DFT results

We ran ωB97M-V//ωB97X-D3(BJ) on gaseous Mo(CO)2(PF3)⁻ (anion of: dicarbonyl(trifluorophosphine)molybdenum) and found that its multiplicity of the most stable spin state is 2. We ran ωB97M-V//ωB97X-D3(BJ) on gaseous RuF3(NH2)⁻ (anion of: amidotrifluororuthenium) and found that its multiplicity of the most stable spin state is 4.